First-principles data

With PET-OMAD-S (machine-learned potential), we obtain for trigonal K2PbSe2 (P-3m1) a lowest ω_opt(Γ) (< 0 if imaginary) of 30.29 cm^-1.
With GGA-PBEsol, we obtain for orthorhombic Ca2PdNiZn (Imm2) (biaxial ε∥ = +1.5%, (001) plane) a lowest ω_opt(Γ) (< 0 if imaginary) of 99.81 cm^-1.
With PET-OMAD-S (machine-learned potential), we obtain for Zn2CdHgS3Se (Pm) a lowest ω_opt(Γ) (< 0 if imaginary) of 26.96 cm^-1.
With r²SCAN, we obtain for tetragonal AgCuGa2Se4 (I-4) (P = 4 GPa) a lowest ω_opt(Γ) (< 0 if imaginary) of 33.80 cm^-1.
With PET-OMAD-S (machine-learned potential), we obtain for L21 TaNi2Ga a lowest ω_opt(Γ) (< 0 if imaginary) of 135.7 cm^-1.
With GGA-PBEsol, we obtain for CsGaF4 (P4/mmm) a lowest ω_opt(Γ) (< 0 if imaginary) of 54.22 cm^-1.
With r²SCAN, we obtain for rhombohedral Ti3N4 (R-3m) (constrained to the Hf3N4 lattice) a lowest ω_opt(Γ) (< 0 if imaginary) of -326.9 cm^-1.
Calculations on AgTl2TaO4 (Cm) with SevenNet-l3i5 (machine-learned potential) yield a lowest ω_opt(Γ) (< 0 if imaginary) of 30.18 cm^-1.